crystal  symmetry  theory  result
K2Co(CO3)2·4H2O  P21/c  r2SCAN+U+rVV10  calculated least direct gap 3.89 eV
C₉H₁₆O  P3₁, #144  HSE06  calculated least direct gap 7.17 eV; calculated band gap with spin-orbit coupling 7.15 eV
CeCdBr₆  C2/m, #12  HSE06  calculated least direct gap 2.31 eV; calculated band gap with spin-orbit coupling 2.10 eV; calculated least direct gap with spin-orbit coupling 2.12 eV
Li₂Ca₂BiSb  P-6m2, #187  HSE06  calculated least direct gap 1.55 eV; calculated band gap with spin-orbit coupling 0.45 eV; calculated least direct gap with spin-orbit coupling 1.21 eV